r2SCAN gives Fe₃Ge₂Zr [P6₃/mmc] a mean formation energy of a set of vacancies of 1.08 eV.

r2SCAN predicts that the (310) surface of Ni2TiO4 [Fd-3m] has a surface energy σ of 1.8 J/m^2.